DFT results

With PET-OMat-S (machine-learned potential), we obtain for tetragonal HfInIr$_2$ (#123) (remark: without LO-TO splitting) a highest optical phonon frequency at Γ of 190 cm-1.